Simulation summary

Calculations on orthorhombic Cs3W2Si2N8 [Pmm2, No. 25] with r²SCAN yield a shear modulus of 50 GPa and a Young's modulus of 132 GPa. With r²SCAN, we obtain for H in an interstitial position (H_i) in orthorhombic aluminium tantalate (AlTaO4) [Pbcn, No. 60] a change of the cell's net moment with one H atom added of 0.00 μB. With RPBE, we obtain for a tetragonal CoIn3(0 0 1) slab [P42/mnm, No. 136] (slab: large) (remark: relaxed again to a volume 9% larger than its try's) an adsorption energy of CH3 by RPBE of 0.53 eV. With r2SCAN+rVV10, we obtain for trigonal MgPd3TlSb [P3m1, No. 156] a bulk modulus of 116 GPa. With r²SCAN, we obtain for a hexagonal Mg3Mo4N8(0001) slab [P63/mmc, No. 194] a surface energy of 2.22 J/m2. With r²SCAN, we obtain for orthorhombic Ni3SbAs [Amm2, No. 38] a bulk modulus of 140 GPa. Calculations on rhombohedral Zn2Mn3O8 [R-3m, No. 166] with r2SCAN+U (remark: the magnetic order is undecided) yield a net moment of 0.00 μB/atom. With SCAN, we obtain for pyrochlore Bi2Rh2O7 a volume of 12.3 Å³/atom. With r²SCAN, we obtain for a triclinic K15Ga7Al8O27(NH)(OH)F3(0 1 0) slab [P1, No. 1] a surface energy of 0.92 J/m2. Calculations on monoclinic Rb2NaLiCa4I12 [C2/m, No. 12] with HSE06 yield a calculated band gap of 4.96 eV. Calculations on a tetragonal PdPtSe2(1 2 0) slab [P42/m, No. 84] with r²SCAN yield a surface energy of 0.82 J/m2. With r²SCAN, we obtain for the (113) surface of TaPd9In2 [P4/mmm] a surface energy of 1.54 J/m2.